Calculated properties

compound, system, theory, remark, result
AlH(ads) → Al(ads) + H(ads) on Al3Ti(110) (Al termination), -, rev-vdW-DF2, this method missed its lab check, E_a from the adsorbed reactant 0.65 eV
gas-phase reaction AlH2(OEt) → AlH + EtOH, -, transition-state theory on ωB97M-V//PBE0-D3(BJ), not checked against measurements, log10 of the HPL rate constant k∞ in s⁻¹ at 200 °C -19.6; log10 of the HPL rate constant k∞ in s⁻¹ at 300 °C -13.8; log10 of the HPL rate constant k∞ in s⁻¹ at 400 °C -9.7
gas-phase reaction HCl + cyclo[OSiH2OSiH2] → HOSiH2OSiH2Cl, second reactant: a molecular model of a siloxane ring of two Si; surface modeled: silica, PBE0-D3(BJ)//ωB97X-D3(BJ), "not checked against measurements; part of the path wasn't followed, so the barrier may be higher", enthalpy barrier at 298 K with respect to the free reactants on the singlet potential energy surface 24.5 kJ/mol
CH2CH* dissociation to C2H2* + H* at the (110) surface of tungsten, -, r2SCAN+rVV10//rev-vdW-DF2, the same calculation in rev-vdW-DF2 missed its lab check, E_a from the adsorbed reactant 0.04 eV